DFT-r2SCAN gives HfMnIr2 (space group Fm-3m, no. 225) an elastic-constant Debye temperature T_D of 275.0 K. DFT-PBEsol predicts that ZnGaSnBi3 (space group Imm2, no. 44) has an elastic-constant Debye temperature T_D of 157.5 K. DFT-r2SCAN predicts that LaPdAl (space group C2/m, no. 12) has an elastic-constant Debye temperature T_D of 257.5 K. DFT-r2SCAN gives TlCdSbBr6 (space group P312, no. 149) an elastic-constant Debye temperature T_D of 109.5 K. r2SCAN+rVV10 predicts that KPb2F5 (space group I4/mmm, no. 139) has an elastic-constant Debye temperature T_D of 232.6 K. DFT-PBEsol gives Sc2SbS (space group R-3m) an elastic-constant Debye temperature T_D of 386.6 K. MACE-MPA-0 (machine-learned potential) gives CrTaN2 (space group Cm) an elastic-constant Debye temperature T_D of 562.9 K. DFT-PBEsol predicts that Ca2Rh2Zn (space group Immm) has an elastic-constant Debye temperature T_D of 283.1 K. DFT-PBEsol predicts that Ga3Al2As2Sb3 (space group I-4m2, no. 119) has an elastic-constant Debye temperature T_D of 290.1 K. DFT-r2SCAN predicts that Au8Zn3 (space group C2/m, no. 12) has an elastic-constant Debye temperature T_D of 178.0 K. DFT-PBEsol gives OsSbP (space group Pmn21, no. 31) an elastic-constant Debye temperature T_D of 418.8 K. DFT-HSE06 gives AgNa2Cl3 (space group P-3m1) an elastic-constant Debye temperature T_D of 220.4 K. DFT-PBEsol predicts that CdBe4S3Te2 (space group Imm2) has an elastic-constant Debye temperature T_D of 370.4 K. DFT-r2SCAN predicts that ZrPt2Ni (space group I4/mmm, no. 139) has an elastic-constant Debye temperature T_D of 333.7 K. DFT-PBEsol predicts that WOs2Ga (space group P4/mmm, no. 123) has an elastic-constant Debye temperature T_D of 351.7 K. DFT-PBEsol predicts that V6WFe (space group Amm2, no. 38) has an elastic-constant Debye temperature T_D of 365.1 K. DFT-r2SCAN gives Ni3Ag6In2 (space group C2/m) an elastic-constant Debye temperature T_D of 231.7 K. DFT-PBEsol gives ScInPbI6 (space group P312, no. 149) an elastic-constant Debye temperature T_D of 94.29 K. MACE-MPA-0 (machine-learned potential) predicts that PbSnMgTe3 (space group C2/m, no. 12) (C2 order with 57% unlike pairs) has an elastic-constant Debye temperature T_D of 189.7 K. DFT-PBEsol predicts that MgCd3SeTe3 (space group P3m1) has an elastic-constant Debye temperature T_D of 165.0 K. DFT-PBEsol predicts that Ru3Ga2B2 (space group Cmmm, no. 65) (on the lattice of Ru3Al2B2) has an elastic-constant Debye temperature T_D of 408.9 K. DFT-r2SCAN gives BeCd6Se7 (space group R3, no. 146) an elastic-constant Debye temperature T_D of 205.3 K. DFT-PBEsol gives BaSiSe3 (space group C2/m, no. 12) an elastic-constant Debye temperature T_D of 168.2 K. DFT-PBEsol predicts that LiHf2N3 (space group P-3m1) has an elastic-constant Debye temperature T_D of 447.1 K. DFT-PBEsol gives KCoO2 (space group P63/mmc) an elastic-constant Debye temperature T_D of 614.1 K. DFT-PBEsol gives In4BP5 (space group I-4m2, no. 119) an elastic-constant Debye temperature T_D of 322.2 K. DFT-r2SCAN predicts that Re5In (space group Cmmm) has an elastic-constant Debye temperature T_D of 282.5 K. DFT-r2SCAN gives V3Hf2Ta3C8 (space group P2/m) an elastic-constant Debye temperature T_D of 659.8 K. DFT-PBEsol predicts that CsGeF3 (space group R3c) has an elastic-constant Debye temperature T_D of 128.5 K. DFT-r2SCAN predicts that Sn6SSeTe4 (space group Cm, no. 8) (remark: doubtful: it relaxed to a cell whose proportions differ from the given one's by over 8%) has an elastic-constant Debye temperature T_D of 89.51 K. DFT-PBEsol predicts that CrPt2Al4 (space group R-3m, no. 166) has an elastic-constant Debye temperature T_D of 420.7 K. DFT-PBEsol gives Ni2Ag3 (space group Immm, no. 71) (on the lattice of Ni2Cu3) an elastic-constant Debye temperature T_D of 427.6 K.